Compound; Symmetry; Case; Theory; Result
SnTi₂Se₆; P3̄1m, no. 162; -; r2SCAN+rVV10; bulk modulus 34 GPa
Sn₄CoK₃; Pmmn, no. 59; -; r2SCAN; "largest atomic moment 1.89 μB; magnetisation 0.00 T; lead of parallel spins over the best other order -87 meV per magnetic atom"
AgScS2; C2; -; r2SCAN; net moment 0.00 μB per atom
Sn₂Mn₂O₅; P6₃/mmc, no. 194; -; r2SCAN+U+rVV10; "density 5.60 g/cm³; energy above competing phases 296 meV/atom; states at Fermi level 0.23 per eV per atom"
BaSrPb2Cd4O8; I4/mmm; (211) surface; r2SCAN; surface energy 0.12 J/m²
AlNiCo₃Si₃; R3, no. 146; (112̄3) face, spin polarization neglected; r2SCAN; surface energy 2.15 J/m²
GaC₃N₅; P1, no. 1; -; r2SCAN+rVV10; net moment 0.00 μB per atom
In₂Ge₃Sb₂; Imm2, no. 44; -; r2SCAN+rVV10; volume 29.3 Å³ per atom
RuCo₃Sr₄O₁₂; I4₁/a, no. 88; -; r2SCAN+U; "density 5.76 g/cm³; energy above competing phases 29 meV/atom; states at Fermi level 0.24 per eV per atom"
HfPd₂O₅; P2/m, no. 10; -; r2SCAN; energy of formation -1.64 eV per atom
ZrCr₂NiO₆; P2/c, no. 13; -; r2SCAN+U; "density 5.80 g/cm³; energy above competing phases 53 meV/atom"
Mn₂Ca₂P₃H; Cmcm, no. 63; -; r2SCAN; "density 3.11 g/cm³; energy above competing phases 32 meV/atom; cohesive energy 3.81 eV/atom"
Na2AgNiF6; P21/c; -; r2SCAN; net moment 0.00 μB per atom
Pb₂AgO₄; R3̄m, no. 166; -; r2SCAN; energy of formation -0.77 eV per atom
CrRuP; Pnma; -; HSE06; computed least direct gap 0.50 eV
Cu3InO3; Pnna; -; r2SCAN+rVV10; "density 6.77 g/cm³; energy above competing phases 81 meV/atom; cohesive energy 4.31 eV/atom"
IrNi₂Fe₂; C2/m, no. 12; -; r2SCAN; volume 12.2 Å³ per atom
FeMn₃Si₄; R3, no. 146; -; r2SCAN; net moment 0.90 μB per atom
Fe₆BaK₂O₁₁; P4bm, no. 100; -; r2SCAN+U; "density 3.84 g/cm³; energy above competing phases 23 meV/atom"
Fe3NiGe4; R3; -; r2SCAN; "largest atomic moment 2.17 μB; magnetisation 0.23 T; size of the spin polarisation at Fermi level 17 %; lead of parallel spins over the best other order -23 meV per magnetic atom"
AuAl2TiS5; Pc; -; r2SCAN+rVV10; energy of formation -1.16 eV per atom
Ga₂Mg₂O₃; P2₁/m, no. 11; -; r2SCAN; "density 4.68 g/cm³; energy above competing phases 57 meV/atom; cohesive energy 4.67 eV/atom; states at Fermi level 0.05 per eV per atom"
MoRe3C2; P-6m2; -; r2SCAN; bulk modulus 397 GPa
NiSb₂Te₅; R3̄, no. 148; -; r2SCAN+rVV10; volume 30.5 Å³ per atom